RPBE molecular dynamics predicts that one impact of a neutral 25 eV Ar atom on Si–H- and NH-bearing β-Si$_3$N$_4$(0001) (6.0 and 6.0 per nm² respectively) (incident at 0° to the surface normal, trajectory 0.10 Å from H (height 0.6 Å above the top) and 0.53 Å from N (depth 0.2 Å below the top), 0 K slab) (remark: not checked against measurements; one trajectory, not a mean) has a kinetic energy of the reflected Ar of 4.54 eV and a share of its energy that the reflected Ar keeps of 18.2 %.